DFT results

* trigonal titanium disulphide (TiS2) in P-3m1, +3% biaxial strain in the (0001) plane, other dimensions held: PBE+D3(BJ) (remark: doubtful) D(E) averaged from about 0.2 eV below to about 0.2 eV above EF 0.137 states/eV per atom
* CoCuSi2 in Pmn21, -0.75% biaxial strain in the (100) plane: PBE D(E) averaged from about 0.2 eV below to about 0.2 eV above EF 0.369 states/eV per atom, ΔE vs. the undeformed cell 0.780 meV atom⁻¹